DFT results

At the DFT (r2SCAN) level, Co_Al in ordered In₀.₂₅Al₀.₇₅P in P-43m (an ordered alloy) (remark: this charge state isn't settled) shows a distance from the Co atom to its nearest neighbour, P (charge 0) of 2.26 Å and a displacement of the Co atom from the lattice site (charge 0) of 0.00 Å.